Computed values

formula & symmetry & theory & formation energy [eV atom⁻¹] \\
\hline
NaCu$_2$Ta$_4$O$_{12}$ & Pmmn & r2SCAN & -2.56 \\
ZnSiTeO$_6$ & P312 & r2SCAN & -1.78 \\
Cu5Sb2 & R-3m & r2SCAN & 0.07 \\
Ti$_6$VZn$_3$Al$_{18}$ & R$\bar{3}$ & r2SCAN & -0.38 \\
Sc$_2$Co$_3$Ga & P6$_3$/mmc & r2SCAN & -0.42 \\
SrNiSi & P2$_1$3 & r2SCAN & -0.55 \\
Ba3FeMo2O12 & C2/c & r2SCAN & -2.46 \\
NbAl & P4/mmm & r2SCAN & -0.35 \\